an extra Bi atom in amorphous Ru72B28, relaxed from the largest voids, mean over sites by RPBE on r2SCAN geometries (remark: not checked against measurements; a learned potential made the glass; some hops end in hardly any well) → solution energy at the saddle point of the lowest-barrier hop, relative to bulk Bi 4.75 eV
additional titanium atom in the amorphous Zr41Si11N48 matrix, largest-void insertion with ionic relaxation, mean of the per-site values by r²SCAN (remark: this method missed its lab check; a learned potential made the glass; the electronic state varies in some hops; an estimate, as the glass settled further at some sites; single hops understate the barrier to diffusion) → solution energy at the saddle point of the lowest-barrier hop, relative to bulk Ti 0.63 eV